Tersoff (force field) gives Ge₃Si₇ in No. 8 an atomic volume of 20.8 Å³ per atom.

LAK predicts that CoTe in P63/mmc has a ΔHf of 0.24 eV/atom. Experimentally, CoTe (P63/mmc) has a formation enthalpy of -37.6 kJ/mol (NiAs type, 298 K).

GGA-PBEsol gives NbZrBa₂O₆ in No. 123 an atomic volume of 14.1 Å³ per atom.

GGA-PBEsol gives AlInS₃ in No. 12 an atomic volume of 20.5 Å³ per atom.